DFT results

Q: What does r²SCAN+rVV10 give for Tc2C (P-3m1)?
A: The ρ_calc is 10.04 g/cm^3, the cohesive energy per atom is 6.75 eV atom⁻¹ and the total DOS at the Fermi energy is 0.783 per eV per atom.

Q: What does r²SCAN+rVV10 give for NbSeBr (R3m)?
A: The ρ_calc is 6.23 g/cm^3, the energy above the convex hull of competing phases is 40 meV per atom and the cohesive energy per atom is 4.71 eV atom⁻¹.

Task: estimate the r²SCAN+rVV10 result for MgHg2Cl2 (P-3m1).
Answer: ρ_calc 6.40 g/cm^3, energy above the convex hull of competing phases 65 meV per atom and cohesive energy per atom 2.46 eV atom⁻¹

Task: estimate the DFT (r2SCAN) result for La3CaSb2 (I4mm).
Answer: ρ_calc 5.94 g/cm^3, energy above the convex hull of competing phases 39 meV per atom, cohesive energy per atom 4.20 eV atom⁻¹ and total DOS at the Fermi energy 0.89 per eV per atom

Q: What does DFT-PBEsol give for Ga2ZnZr (P4/mmm)?
A: The ρ_calc is 7.59 g/cm^3 and the total DOS at the Fermi energy is 0.24 per eV per atom.

Q: What does r²SCAN+rVV10 give for ordered Hg0.5Zn0.5Se (P-4m2)?
A: The ρ_calc is 6.90 g/cm^3, the energy above the convex hull of competing phases is 27 meV per atom and the cohesive energy per atom is 2.47 eV atom⁻¹.

Task: estimate the DFT (r2SCAN) result for AlRbCs2F6 (Fm-3m).
Answer: ρ_calc 4.44 g/cm^3, energy above the convex hull of competing phases -20 meV per atom and cohesive energy per atom 4.54 eV atom⁻¹

Q: What does DFT (r2SCAN) give for AlZrNi2 (Fm-3m)?
A: The ρ_calc is 6.95 g/cm^3, the energy above the convex hull of competing phases is 31 meV per atom, the cohesive energy per atom is 5.25 eV atom⁻¹ and the total DOS at the Fermi energy is 0.78 per eV per atom.

Q: What does DFT (r2SCAN) give for HfCdBi2O6 (R3)?
A: The ρ_calc is 9.08 g/cm^3, the energy above the convex hull of competing phases is 44 meV per atom and the cohesive energy per atom is 4.90 eV atom⁻¹.

Task: estimate the DFT (r2SCAN) result for 2H-NbLiS2 (P63/mmc).
Answer: ρ_calc 4.29 g/cm^3, energy above the convex hull of competing phases -61 meV per atom and cohesive energy per atom 4.98 eV atom⁻¹

Q: What does r²SCAN+rVV10 give for RuPdAs2Se2 (P21/c)?
A: The ρ_calc is 7.98 g/cm^3, the cohesive energy per atom is 4.19 eV atom⁻¹ and the total DOS at the Fermi energy is 0.094 per eV per atom.

Task: estimate the r²SCAN+rVV10 result for CuRb2SbCl6 (Fm-3m).
Answer: ρ_calc 3.54 g/cm^3, energy above the convex hull of competing phases 19 meV per atom and cohesive energy per atom 3.16 eV atom⁻¹